DFT results

Compound; Space group; Functional; Remark; ΔHf [eV/atom]
Li3RhO4; Cmmm; HSE; not the ground state; -1.5